First-principles data

YScCS(11-20) (space group #186), 8.9 Å thick film by DFT-r2SCAN => ionisation energy 3.81 eV
Mg2Sc3Ag3 (space group #12), V_Ag^{0} defect (14-fold site), pure-element reservoirs, 32-atom supercell by PET-OMat-S (machine-learned potential) => E_f 1.33 eV
Ni5Cu (space group P4/mmm), (101) surface, 7.2 Å film by DFT-HSE06 => magnetization M 0.72 μB/atom
Hf2WIrO8 (space group #65), V_O^{0} defect (next to 2 Hf and 1 Ir), 24-atom supercell by DFT-r2SCAN (remark: doubtful) => net magnetic moment of the simulation cell (spin only) 2 μB
Y3Pt2AgIn3 (space group #189) by MACE-MPA-0 (machine-learned potential) (remark: without LO-TO splitting) => maximum zone-center phonon frequency (no LO-TO splitting) 157 cm⁻¹
Ca3LaNi8 (space group R3m), neutral Ni vacancy (site 2 of 4), 36-atom cell by DFT-r2SCAN => density of states N(E) averaged over approximately E_F ± 0.4 eV 0.742 states/eV per atom
W6Ag(100) (space group #12), 9.4 Å thick film by optB88-vdW => vacuum work function 3.78 eV
RuGa2(001) (space group #70), 6.5 Å thick film by DFT-r2SCAN => surface energy γ 1.81 J m-2
AlSnO3(10-10) (space group #162), 8.6 Å thick film by r2SCAN+D3(BJ)-ATM => surface energy γ 1.32 J m-2
Li2MgGeS4 (space group I-4), Sb substituting for Ge, 1 in 5 by WC => net magnetic moment of the simulation cell (spin only) 1 μB, maximum local spin moment 0.118 μB
Ti6In6PN2 (space group #12) by DFT-PBEsol => ΔH_f -0.80 eV/atom
Si5C (space group #36), F_i^{0} defect, 60-atom supercell by BEEF-vdW => density of states N(E) averaged over approximately E_F ± 0.4 eV 0.094 states/eV per atom